DFT results

When ScNiIrIn (F-43m, cubic) is calculated with r2SCAN, the C11 is 162 GPa, the C12 is 159 GPa and the C44 is 85.2 GPa.

When HfAgGa2 (P4/mmm, tetragonal) is calculated with r2SCAN, the C11 is 174 GPa, the C12 is 97.3 GPa, the C13 is 84.7 GPa, the C33 is 188 GPa, the C44 is 64.9 GPa and the C66 is 69.4 GPa.

We ran r²SCAN+U on GeV2O6 (P-1) and found that its C45 is 0.4 GPa, its C46 is 2.8 GPa and its C56 is -3.5 GPa.

When TaNb2Mo3 (P4/mmm) is calculated with r2SCAN, the C11 is 395 GPa, the C12 is 150 GPa, the C13 is 150 GPa, the C33 is 394 GPa, the C44 is 57.0 GPa and the C66 is 57.4 GPa.